Calculated properties

[r²SCAN shifted to the HSE06 gap] monoclinic Li2PbSiSe2S2 (space group C2): computed onset above band gap = 0.20 eV, onset of direct absorption at 10 per μm = 2.97 eV, direct absorption at 589 nm = 0.00 per μm, efficiency of an ideal solar cell 0.5 μm thick by direct absorption = 7.1 %
[r²SCAN shifted to the HSE06 gap] orthorhombic CaLuCuSeS2 (space group Cmcm): computed onset above band gap = 0.75 eV, onset of direct absorption at 10 per μm = 3.84 eV, direct absorption at 589 nm = 0.00 per μm, efficiency of an ideal solar cell 0.5 μm thick by direct absorption = 8.0 %
[r²SCAN shifted to the HSE06 gap] rhombohedral Na4U3HfN8 (space group R-3m): computed onset above band gap = 0.02 eV, onset of direct absorption at 10 per μm = 2.54 eV, direct absorption at 589 nm = 0.00 per μm, efficiency of an ideal solar cell 0.5 μm thick by direct absorption = 9.3 %
[r²SCAN+U shifted to the HSE06 gap] Ni15O16 (space group R-3m): computed onset above band gap = 0.21 eV, onset of direct absorption at 10 per μm = 2.80 eV, direct absorption at 589 nm = 2.8 per μm, efficiency of an ideal solar cell 0.5 μm thick by direct absorption = 21.8 %
[r²SCAN+rVV10 shifted to the HSE06 gap] orthorhombic SrAg2SnSe4 (space group I222): computed onset above band gap = 1.16 eV, onset of direct absorption at 10 per μm = 2.50 eV, direct absorption at 589 nm = 2.7 per μm, efficiency of an ideal solar cell 0.5 μm thick by direct absorption = 7.5 %
[r²SCAN+U shifted to the HSE06 gap] Ba4MgU3O12 (space group C2/m): computed onset above band gap = 0.04 eV, onset of direct absorption at 10 per μm = 5.40 eV, direct absorption at 589 nm = 1.5 per μm, efficiency of an ideal solar cell 0.5 μm thick by direct absorption = 23.1 %
[r²SCAN+rVV10 shifted to the HSE06 gap] tetragonal Ba4SiP4 (space group P42/nmc): computed onset above band gap = 0.50 eV, onset of direct absorption at 10 per μm = 1.82 eV, direct absorption at 589 nm = 15 per μm, efficiency of an ideal solar cell 0.5 μm thick by direct absorption = 21.0 %
[r²SCAN shifted to the HSE06 gap] tetragonal CoFeAlSe4 (space group P4122): computed onset above band gap = 0.06 eV, onset of direct absorption at 10 per μm = 1.91 eV, direct absorption at 589 nm = 24 per μm, efficiency of an ideal solar cell 0.5 μm thick by direct absorption = 25.2 %
[r²SCAN shifted to the HSE06 gap] tetragonal Na2LiAsS4 (space group I-42m): computed onset above band gap = 0.79 eV, onset of direct absorption at 10 per μm = 4.05 eV, direct absorption at 589 nm = 0.00 per μm, efficiency of an ideal solar cell 0.5 μm thick by direct absorption = 1.8 %
[r²SCAN+rVV10 shifted to the HSE06 gap] monoclinic YAuS2 (space group C2/c): computed onset above band gap = 0.36 eV, onset of direct absorption at 10 per μm = 3.03 eV, direct absorption at 589 nm = 0.00 per μm, efficiency of an ideal solar cell 0.5 μm thick by direct absorption = 8.1 %
[r²SCAN shifted to the HSE06 gap] tetragonal Fe3VSe4 (space group P-4): computed onset above band gap = 0.06 eV, onset of direct absorption at 10 per μm = 2.00 eV, direct absorption at 589 nm = 14 per μm, efficiency of an ideal solar cell 0.5 μm thick by direct absorption = 27.8 %
[r²SCAN+rVV10 shifted to the HSE06 gap] TlSrVS4 (space group P21/m): computed onset above band gap = 0.26 eV, onset of direct absorption at 10 per μm = 2.80 eV, direct absorption at 589 nm = 0.00 per μm, efficiency of an ideal solar cell 0.5 μm thick by direct absorption = 9.2 %